formula  space group  case  method  calculated energy band gap [eV]
K3Bi3TeS2Se3  Cm  -  LDA  0.9
In3Al3NP5  P3m1  +0.5% uniaxial strain along [1-100]  PBEsol  0.0